At the r2SCAN+rVV10 level, a-La0.69Hf0.26Zr0.05O1.66 (remark: a learned potential made the glass; this method failed its lab check; its conductivities tend to be low) shows a kAF (T = 300 K) of 0.737 W m⁻¹ K⁻¹ and a Dth at 300 K of 0.335 mm²/s.

At the r2SCAN+rVV10 level, a-Si-H-N (27 at.% H and 13 at.% N, balance Si, density 1.966 g/cm³) (remark: a learned potential made the glass; this method failed its lab check; its conductivities tend to be low) shows a kAF (T = 300 K) of 0.521 W m⁻¹ K⁻¹ and a Dth at 300 K of 0.317 mm²/s.

At the r2SCAN+rVV10 level, a-Ta0.55Al0.25La0.13Si0.07O2.08 (remark: a learned potential made the glass; this method failed its lab check; its conductivities tend to be low) shows a kAF (T = 300 K) of 0.700 W m⁻¹ K⁻¹ and a Dth at 300 K of 0.315 mm²/s.

According to r2SCAN+rVV10, a-Zn0.71Ga0.15W0.14O1.35 (remark: a learned potential made the glass; this method failed its lab check; its conductivities tend to be low) has a kAF (T = 300 K) of 0.681 W m⁻¹ K⁻¹ and a Dth at 300 K of 0.264 mm²/s.

According to r2SCAN+rVV10, a-Zn0.41Ga0.32In0.27Ox (remark: a learned potential made the glass; this method failed its lab check; its conductivities tend to be low) has a kAF (T = 300 K) of 0.772 W m⁻¹ K⁻¹ and a Dth at 300 K of 0.299 mm²/s.

According to r2SCAN+rVV10, amorphous Si53Al47 oxynitride with 25% N (remark: a learned potential made the glass; this method failed its lab check; its conductivities tend to be low) has a kAF (T = 300 K) of 1.17 W m⁻¹ K⁻¹ and a Dth at 300 K of 0.558 mm²/s.

At the r2SCAN+rVV10 level, a-Zn0.74Ge0.26O1.26 (remark: a learned potential made the glass; this method failed its lab check; its conductivities tend to be low) shows a kAF (T = 300 K) of 0.715 W m⁻¹ K⁻¹ and a Dth at 300 K of 0.278 mm²/s.

At the r2SCAN+rVV10 level, a-GaInOx (Ga:In = 57:43) (remark: a learned potential made the glass; this method failed its lab check; its conductivities tend to be low) shows a kAF (T = 300 K) of 0.826 W m⁻¹ K⁻¹ and a Dth at 300 K of 0.324 mm²/s.